Computed values

When SiI2/CoSi2(110) with mixed Co/Si termination is calculated with r²SCAN+rVV10//rev-vdW-DF2 (remark: the same calculation in rev-vdW-DF2 missed its lab check; an adsorbate has partly split), the binding energy to the surface (negative if bound) is -2.99 eV and the E_form (ref. HI(g), SiH4(g), H2(g)) is -2.81 eV.
When NH3 adsorbed on the clean RuO2(110) surface (molecular adsorption, coverage 0.85 nm⁻²) is calculated with r²SCAN+rVV10 (remark: this method missed its lab check; the slab's magnetism is unchecked; the slab's magnetism is probably much exaggerated), the ΔE_ads (negative means binding) is -1.95 eV.